Cr4Si2O7Br2 (Pc) by r2SCAN+U => per-atom electron population of the occupied Cr(3d) states 4.4, normalized first moment of the occupied Cr 3d projected density of states about the VBM -1.82 eV, per-atom electron population of the occupied Si(3p) states 0.9, normalized first moment of the occupied Si 3p projected density of states about the VBM -6.98 eV, per-atom electron population of the occupied O(2p) states 5.1, normalized first moment of the occupied O 2p projected density of states about the VBM -5.50 eV